ScGa2Ge in P4/mmm was studied in r2SCAN meta-GGA, where its heat of formation equals -0.43 eV/atom.

Within r2SCAN+rVV10, monoclinic C5H6N2O4 in C2/c is found to have a me* along [101] of 2.5 mₑ and an effective electron mass in the b direction of 8.0 mₑ.

trigonal Tl3Mn2VF9 in P-3m1 was studied in r2SCAN+U, where its magnitude of the spin contribution to the manganese magnetic moment in the presence of SOC equals 4.26 Bohr magnetons, its magnitude of the spin contribution to the vanadium magnetic moment in the presence of SOC equals 2.28 Bohr magnetons and its spin contribution to the total magnetic moment with SOC equals 3.00 μB per formula unit.

Within r2SCAN meta-GGA, orthorhombic Pd4CuTe in Cmcm is found to have a heat of formation of -0.18 eV/atom.